Relaxed structures from a DFT study of the gas-phase oxidative addition Rh(CH2CHCH2)(CO)2 + H2S → RhH(CH2CHCH2)(SH)(CO)2

They can include metastable forms and fragments. Learned potentials proposed many of the starting structures.

A free molecule (5 C, 7 H, 2 O, 1 Rh and 1 S atoms, singlet), relaxed in ωB97X-D3(BJ):
16
pbc="F F F"
Rh -0.395 0.053 -0.284
C 0.902 -1.295 0.851
H 0.876 -2.355 0.584
H 0.732 -1.073 1.908
C 1.688 -0.414 0.066
H 2.184 -0.802 -0.829
C 1.556 0.983 0.222
H 2.042 1.641 -0.504
H 1.41 1.409 1.218
C -1.285 0.669 1.452
O -1.876 0.932 2.379
C -1.182 1.334 -1.46
O -1.649 2.061 -2.198
H 0.051 -0.592 -1.618
S -2.133 -1.564 -0.434
H -2.92 -0.986 -1.352

A free molecule (5 C, 7 H, 2 O, 1 Rh and 1 S atoms, singlet), relaxed in ωB97X-D3(BJ):
16
pbc="F F F"
Rh -0.386 0.015 -0.409
C 0.916 -1.244 0.819
H 0.971 -2.319 0.626
H 0.611 -0.935 1.822
C 1.699 -0.382 0.018
H 2.256 -0.799 -0.827
C 1.492 1.017 0.079
H 1.977 1.644 -0.673
H 1.277 1.498 1.038
C -1.827 -1.256 -0.474
O -2.671 -2.015 -0.474
C -1.167 1.513 -1.35
O -1.618 2.415 -1.865
H 0.123 -0.558 -1.785
S -1.251 1.037 1.644
H -2.402 0.369 1.811
